Simulation summary

| formula | space group | system | theory | r2SCAN superconducting critical temperature from the anisotropic Eliashberg equations with any spin–orbit coupling (SOC) correction applied [K] |
|---|---|---|---|---|
| C49-titanium disilicide | - | spin-orbit: if heavy | anisotropic Eliashberg theory in r2SCAN | 0.0 |
| Nb3BN | R-3, #148 | spin-orbit: if heavy | anisotropic Eliashberg theory in r2SCAN | 7.0 |
| ZrTi3N4 | Cmmm, #65 | spin-orbit: if heavy | anisotropic Eliashberg theory in r2SCAN | 13.3 |
| V3BN | Pnma, #62 | - | anisotropic Eliashberg theory in r2SCAN | 1.5 |
| rock-salt InAs | Fm-3m | - | anisotropic Eliashberg theory in r2SCAN | 9.2 |
| RuGe | Pnma, #62 | spin-orbit: if heavy | anisotropic Eliashberg theory in r2SCAN | 0.5 |
| LiB2C2 | Pnnm, #58 | spin-orbit: if heavy | anisotropic Eliashberg theory in r2SCAN | 32.0 |
| Mg7B10O2 | R-3m, #166 | spin-orbit: if heavy | anisotropic Eliashberg theory in r2SCAN | 32.7 |
| orthorhombic nickel monogermanide | Pnma, #62 | - | anisotropic Eliashberg theory in r2SCAN | 0.0 |
| Ti3MoC4 | Cmmm, #65 | spin-orbit: if heavy | anisotropic Eliashberg theory in r2SCAN | 11.1 |
| Sc4Nb5C4N5 | P-3m1, #164 | spin-orbit: if heavy | anisotropic Eliashberg theory in r2SCAN | 14.9 |